Formula & Functional & Remark & Result \\
\hline
Ti diffusion in bulk fcc Al & GGA-PBEsol & the same calculation in r2SCAN missed its lab check & E(substitutional Ti) − E(most stable Ti state there) 0.00 eV; relative stability of the Ti_Al–V_Al pair (energy above the most stable Ti state there) 0.69 eV \\
titanium diffusion along the Σ11 (113)[1-10] symmetric tilt grain boundary in face-centered cubic copper & r²SCAN & this method missed its lab check & E(substitutional Ti) − E(most stable Ti state there) 0.00 eV; relative stability of the Ti_Cu–V_Cu pair (energy above the most stable Ti state there) 0.67 eV \\
Ti diffusion along the Σ7 (0001) twist grain boundary in hcp Ru & RPBE & the same calculation in r2SCAN missed its lab check & E(substitutional Ti) − E(most stable Ti state there) 0.00 eV; relative stability of the Ti_Ru–V_Ru pair (energy above the most stable Ti state there) 1.26 eV \\
titanium diffusion along the Σ5 (210)[001] symmetric tilt grain boundary in fcc iridium & RPBE & the same calculation in r2SCAN missed its lab check & E(substitutional Ti) − E(most stable Ti state there) 0.00 eV; relative stability of the Ti_Ir–V_Ir pair (energy above the most stable Ti state there) 1.15 eV; energy of the Ti interstitial/interstitialcy relative to the lowest-energy Ti configuration there 1.52 eV \\